Calculated properties

With SevenNet-l3i5 (machine-learned potential), we obtain for orthorhombic CsRbInBr5 in No. 47 (remark: doubtful: the cell and its end members may not have kept one structure) a ΔE_mix vs. P4/mmm Cs2InBr5 and P4/mmm Rb2InBr5 of -0.183 meV per atom.

With PBEsol, we obtain for cubic ordered Mg0.75Hg0.25S in No. 215 (remark: doubtful: two programs disagree under PBEsol) a lowest zone-centre optic mode frequency (negative when imaginary) of 53.88 cm⁻¹.

Calculations on tetragonal Zn4La in No. 139 with PBEsol yield a N(E) within ~0.2 eV of E_F of 0.345 states/eV per atom, a Drude plasma energy ħω_p averaged over directions of 4.938 eV, an orientation-averaged ρλ product of 15.56 10⁻¹⁶ Ω m², a ρλ figure of merit for basal-plane transport of 18.13 10⁻¹⁶ Ω m² and a ρ_0λ along c of 12.12 10⁻¹⁶ Ω m².

Calculations on tetragonal NbRh in No. 123 (strained +1.2% in shear between [100] and [001]) with HISS yield a lowest zone-centre optic mode frequency (negative when imaginary) of 162.4 cm⁻¹.

With MACE-MPA-0 (machine-learned potential), we obtain for AuAlS2 in P42/m (remark: without LO-TO splitting) a highest optical phonon frequency at Γ of 447 cm⁻¹.

Calculations on InGa5AlP7 in R3m (on the lattice of InGa5AlAs7) with r2SCAN0+SOC yield a theoretical minimum direct band gap of 2.466 eV.

Calculations on rhombohedral Ti2CuAl3 in No. 166 (+2.25% (11-20) biaxial strain, out-of-plane dimension fixed) with HSE06 yield a magnetic moment of 0.32 μ_B/atom.

With r2SCAN, we obtain for rhombohedral AlBP2 in No. 160 (uniaxial strain ε = +2% along [0001]) a volume of 16.2 Å3/atom.